Computed values

1. wurtzite GaN with Be on 25% of the cation sites and Hf on 25% of the cation sites, stress-free, one quasi-random Ga24Be12Hf12N48 cell, uniform polarization reversal through the layered hexagonal structure: r2SCAN+rVV10 volume per cation site at the transition state 22.27 Å3, c/a at the transition state 1.411, theoretical E_gap (at the transition state) 1.45 eV
2. bare Mo(110), Hf atom (bonded to 4 O, and to Mo of the surface) of intact adsorbed Hf(OtBu)4, coverage 0.65 per nm²: r2SCAN ΔSCF on r2SCAN+rVV10 geometries (remark: its lab check passed, but had no case like this; its calibration, in a metal, may not carry over; less sure for a transition metal in a compound) EB(Hf 4f7/2) (EF = 0, calibrated to one experimental line) 15.14 eV